formula & space group & observed & method & calculated bandgap energy [eV] \\
\hline
rhombohedral GeSe & R3m, no. 160 & GeSe (orthorhombic distorted rocksalt, Pnma): band gap 1.1 eV & GW (G0W0 from PBE) & 0.5 \\